ordered Au4AgIn0.5Ga0.5 in #12
functional: GAM
DOS near EF (about ±0.4 eV): 0.281 states/eV per atom

Ge4Si3 in #44, In_Si center (site 6 of 6), 1 in every 12 substituted
functional: PET-OMat-S (machine-learned potential)
substitution energy E_sub: 0.76 eV

CaV2O6 in C2/c, Ti substituting for V, 1 in 8
functional: HSE06
lattice parameter a: 10.60 Å
length of lattice vector b: 9.956 Å
cell length c: 5.946 Å
avg. dopant–NN distance (4 neighbors): 1.817 Å
volume change per atom: 1.221 %

Mo5V4 in #139
functional: PET-OMat-S (machine-learned potential)
frequency of the lowest Γ-point optical mode (negative values denote imaginary frequencies): 137.8 cm⁻¹

GePbS4SeSn4Te in #8
functional: PET-MAD-S 1.6 (machine-learned potential)
remark: doubtful: the cell and its end members may not have kept one structure
energy relative to the composition-weighted average of Pb2Sn4S4TeSe and Ge2Sn4S4TeSe in their Cm forms: 7.055 meV atom⁻¹

(11-20) BeNaP surface in #194, 9.2-Å-thick slab
functional: r2SCAN+D4
IP: 4.87 eV

Y5RuCu4 in P4/mmm, (101) surface, 10.0 Å film
functional: rev-vdW-DF2
remark: doubtful
DOS near EF (about ±0.2 eV): 0.826 states/eV per atom

Cu2NiTe4Zn in #121, Bi_Te center, 1 in every 16 substituted
functional: LDA
DOS near EF (about ±0.4 eV): 0.698 states/eV per atom